Computed values

With r²SCAN-D4//ωB97X-D3(BJ), we obtain for the gas-phase dissociative electron attachment e⁻ + c-C4H7F → C4H6F⁻ (SMILES F[C]1CCC1) + H (parent molecule: fluorocyclobutane) (remark: not checked against measurements) a thermochemical threshold energy at 0 K of 3.80 eV.
With PBE0-D3(BJ), we obtain for the gas-phase reaction Hf(SiH3)Cl3 → Hf(SiH3)Cl2 + Cl a Hf-Cl distance to the leaving ligand in the reactant of 2.300 Å, a total Wiberg-Mayer bond order to the leaving ligand of 1.10, a relaxed force constant of the bond that breaks of 259 N/m, a Bader charge on the leaving ligand in the reactant of -0.61 e and an electronic dissociation energy to unrelaxed fragments of 546 kJ/mol.
With HSE06-D3(BJ)//r²SCAN+rVV10, we obtain for the reaction CH3* + H* → CH4(g) (recombinative desorption) at the two atoms of the upper terrace's last dimer (Si-CH3 and Ge-H) on otherwise hydrogen-terminated Si(001) 2x1 surface with rebonded SB-type steps (cell cross-section 4.73 nm² parallel to the surface) (remark: not checked against measurements) a reaction energy (to the separated products) of 1.56 eV, a reaction energy (to the adsorbed products, before desorption) of 1.36 eV and a desorption energy of the gaseous product of 0.20 eV.
Calculations on an In atom (neighbours O at 2.11, 2.13, 2.20, 2.33 and 2.34 Å; H at 1.81 Å; nearest metal Ga at 2.97 Å; 1.81 Å from the defect) at an O vacancy holding two H (charge 0; as two H on metals; the missing O was bonded to 3 In and 1 Zn; nearest metals Zn at 2.1 Å, In at 2.2 Å, In at 2.3 Å, In at 2.5 Å and Zn at 3.1 Å) in amorphous phase of In-Ga-Zn-O with 4:2:3 cation stoichiometry with r²SCAN ΔSCF (remark: not checked against measurements; a learned potential made the glass) yield a core-level In 3d binding-energy shift (relative to its element's mean in the defect-free film) of -0.09 eV.